With r2SCAN+rVV10, we obtain for Ag2Ga2TeS3(11-1) (space group C2) a surface energy of 0.51 J/m^2. Calculations on the (131) face of zirconium germanide (ZrGe2) (space group Cmcm) with DFT-r2SCAN yield a surface energy of 1.27 J/m^2. Calculations on the (11-22) face of rubidium telluride (Rb2Te2) (space group P-62m) with r2SCAN+rVV10 yield a surface energy of 0.29 J/m^2. With DFT-r2SCAN, we obtain for intermetallic V5Pt(100) (space group C2/m) a surface energy of 2.96 J/m^2. Calculations on the (110) face of lithium lanthanum nickel oxide (LiLa4NiO8) (space group Cmmm) (alt. termination) with DFT-r2SCAN (remark: may be polar) yield a surface energy of 1.19 J/m^2. With DFT-r2SCAN, we obtain for the (100) surface of CaMgPd (space group Pnma) a surface energy of 0.90 J/m^2. With DFT-r2SCAN, we obtain for chalcopyrite-type CuPN2(112) (remark: may be polar) a surface energy of 1.63 J/m^2. Calculations on GeTe(011) (space group Pnma) with r2SCAN+rVV10 yield a surface energy of 0.33 J/m^2. With DFT-r2SCAN, we obtain for the (110) surface of CuHgTe2 (space group I-42d) a surface energy of 0.31 J/m^2. With DFT-r2SCAN, we obtain for intermetallic Ta2ReOs(110) (space group Fm-3m) a surface energy of 2.74 J/m^2. With DFT-r2SCAN, we obtain for the (01-12) face of bismuth cobalt iron oxide (Bi2CoFeO6) (space group R3) a surface energy of 0.75 J/m^2. With r2SCAN+rVV10, we obtain for the (0001) face of lithium yttrium sulfide (LiYS2) (space group R-3m) (remark: may be polar) a surface energy of 1.46 J/m^2. With DFT-r2SCAN, we obtain for the (102) face of barium platinum arsenide (BaPt2As2) (space group P4/nmm) (remark: perhaps lowered by a distortion) a surface energy of 0.62 J/m^2. With DFT-r2SCAN, we obtain for chalcopyrite ZnSiAs2(100) a surface energy of 0.91 J/m^2. With DFT-r2SCAN, we obtain for the (11-20) surface of ZnAlAsS (space group R3m) a surface energy of 0.66 J/m^2. With DFT-r2SCAN, we obtain for the (0001) surface of Ca5La (space group P-6m2) a surface energy of 0.48 J/m^2.